Calculated properties

[DFT (r2SCAN)] amorphous InGaZnO4 (cooled at 270 K/ps), 24 Zn atoms, defect-free, quenched sample 3 (remark: such values missed their lab check; a learned potential made the glass): average magnitude of the ⁶⁷Zn quadrupole coupling constant C_Q over all Zn atoms = 22.9 MHz, mean absolute ⁶⁷Zn quadrupolar coupling constant C_Q over the 18 sites coordinated by 4 O atoms = 21.5 MHz, mean absolute ⁶⁷Zn quadrupolar coupling constant C_Q over the 5 sites coordinated by 5 O atoms = 22.8 MHz